First-principles data

Li3Ni5O10 (C2/m) / r²SCAN+U (remark: the magnetic order is undecided) / maximum atomic magnetic moment μ_max 0.97 μB / saturation magnetization 0.07 T / lowest energy among non-FM spin configurations, referenced to FM -5 meV per magnetic atom
FeVO4·H2O (C2/c, #15) / r²SCAN+U / maximum atomic magnetic moment μ_max 3.93 μB / saturation magnetization 0.00 T / lowest energy among non-FM spin configurations, referenced to FM -21 meV per magnetic atom
Mn3Al8O18 (R-3, #148) / r²SCAN+U (remark: the magnetic order is undecided) / maximum atomic magnetic moment μ_max 2.54 μB / saturation magnetization 0.14 T / lowest energy among non-FM spin configurations, referenced to FM -17 meV per magnetic atom
Na3Fe6O10 (P1, #1) / r²SCAN+U / maximum atomic magnetic moment μ_max 4.00 μB / saturation magnetization 1.19 T / lowest energy among non-FM spin configurations, referenced to FM -24 meV per magnetic atom